When Mg3Sc (space group Pm-3m) is calculated with LDA, the calculated band gap E_g is 0.00 eV.

We ran LDA (VWN) on monoclinic CuInTe2 (space group #12) (+0.5% biaxial strain in the (100) plane) and found that its density of electronic states g(E) within roughly 0.2 eV on either side of the Fermi level is 0.665 states/eV per atom and its average band velocity magnitude at E_F is 5.790 10⁵ m/s.